Calculated properties

When ScGa3Al2N6 in P-4m2 is calculated with r2SCAN, the computed widest gap near the Fermi level is 2.846 eV and the computed gap between filled and empty levels is 2.846 eV.
When RhCo4 in I4/mmm is calculated with HSE06, the density of states within about 0.2 eV of the Fermi level is 0.420 states/eV per atom, the spin polarisation near the Fermi level is -44.41 % and the largest spin moment on one atom is 2.120 μB.
We ran HSE06 on MgSc5Se6(010) in C2/m (17.2 Å thick layer) and found that its computed band gap is 0.0 eV.
When Se at the As position (site 3 of 4) in In3Ga3P2As4 in P1 (1 in every 8 substituted) is calculated with r2SCAN (remark: doubtful), the substitution energy is 0.0 eV.
When Ca substituting for La in LaFeIrSi2 in I-4m2 (1 in 5) is calculated with r2SCAN, the substitution energy is 0.7 eV.
When Cd substituting for Ag in AgSn5 in Fmmm (1 in 4) is calculated with PBEsol, the substitution energy is 0.3 eV.
When SmB2C2 in P4/mbm is calculated with r2SCAN, the magnetic moment is 1.1 μB per atom.
We ran PBEsol on neutral P on the As site (site 2 of 2) in Ga6NP3As2 in Pm (24-atom supercell) and found that its computed gap between filled and empty levels is 0.000 eV.